| Compound | Space group | Method | Remark | Energy of mixing from NaGeBiTe3 and NaGeSbTe3 in the P3m1 structure [meV/atom] |
|---|---|---|---|---|
| Na₂Ge₂BiSbTe₆ | Cm | HSE06 | doubtful: it includes the strain energy of another functional's geometry | 0.604 |